Simulation summary

According to PBEsol, RP-phase Sr5Ti4O13 (cell relaxed at zero pressure) (remark: not checked against measurements) has an energy relative to 4 perovskite SrTiO3 + 1 rock-salt SrO of -249.3 meV per formula unit.